{"formula": "orthorhombic NiGeSb", "sg": "#61", "xc": "r2SCAN meta-GGA", "magnetic moment per atom [Bohr magnetons per atom]": 0.0}
{"formula": "orthorhombic NbRh₂", "sg": "#65", "xc": "r2SCAN meta-GGA", "magnetic moment per atom [Bohr magnetons per atom]": 0.0}
{"formula": "orthorhombic Nb₅Ir", "sg": "#65", "xc": "r2SCAN meta-GGA", "magnetic moment per atom [Bohr magnetons per atom]": 0.0}
{"formula": "Hf3GaN", "sg": "Cmcm", "xc": "DFT (PBEsol)", "magnetic moment per atom [Bohr magnetons per atom]": 0.0}
{"formula": "orthorhombic molybdenum nickel boride", "xc": "DFT (PBEsol)", "magnetic moment per atom [Bohr magnetons per atom]": 0.0}
{"formula": "orthorhombic Tb₃GaO₆", "sg": "#36", "xc": "r2SCAN meta-GGA", "remark": "4f moments left out", "magnetic moment per atom [Bohr magnetons per atom]": 0.0}
{"formula": "tetragonal Tb₄SnSe₃", "sg": "#139", "xc": "r2SCAN+rVV10", "remark": "4f moments left out", "magnetic moment per atom [Bohr magnetons per atom]": 0.0}
{"formula": "triclinic Ag₉Si₂O₈(NO₃)", "sg": "#1", "xc": "r2SCAN meta-GGA", "magnetic moment per atom [Bohr magnetons per atom]": 0.0}
{"formula": "triclinic Co₁₃Ir₂", "sg": "#2", "xc": "r2SCAN meta-GGA", "magnetic moment per atom [Bohr magnetons per atom]": 1.8}
{"formula": "hexagonal Ta₄H₃Se₂S₆", "sg": "#187", "xc": "r2SCAN meta-GGA", "magnetic moment per atom [Bohr magnetons per atom]": 0.0}
{"formula": "tetragonal LiNi₂P₂", "sg": "#139", "xc": "r2SCAN meta-GGA", "magnetic moment per atom [Bohr magnetons per atom]": 0.0}
{"formula": "orthorhombic BaCuScS₃", "sg": "#63", "xc": "r2SCAN+rVV10", "magnetic moment per atom [Bohr magnetons per atom]": 0.0}
{"formula": "Zn16O15S", "sg": "Cm", "xc": "B3LYP", "magnetic moment per atom [Bohr magnetons per atom]": 0.0}
{"formula": "monoclinic Bi₂AlS₄Cl", "sg": "#11", "xc": "HSE06+D3", "magnetic moment per atom [Bohr magnetons per atom]": 0.0}
{"formula": "monoclinic Tl₂PbZrS₄", "sg": "#15", "xc": "r2SCAN meta-GGA", "magnetic moment per atom [Bohr magnetons per atom]": 0.0}
{"formula": "tetragonal TlAgGa₂Al₈S₁₆", "sg": "#119", "xc": "HSE06 hybrid DFT", "magnetic moment per atom [Bohr magnetons per atom]": 0.0}